First-principles data

| Crystal | System | Theory | Remark | Electronic energy of the product complex relative to the separated reactants [kJ/mol] |
|---|---|---|---|---|
| HF-induced splitting of Si(OH)2F-OSiH3 (SiO2 model cluster) at its Si–O bond under aqueous conditions | 4 extra explicit H2O, [etchant] = 1 M, associative pathway | ωB97M-V/SMD//B3LYP-D4 | this method missed its lab check | -53.6 |
| H2PO4⁻ attack on a Ga(OH)2(H2O)-OGa(OH)2(H2O) cluster representing Ga2O3 with Ga–O bond rupture in aqueous medium | 3 additional explicit H₂O, etchant at 1 mol L⁻¹, path starting with binding of the new group at the metal center | ωB97M-V/SMD//B3LYP-D4 | this method missed its lab check; includes the metal's uptake of water; the metal may hold too few waters; forms with a further bridge, which can be much lower, were left out | -116.5 |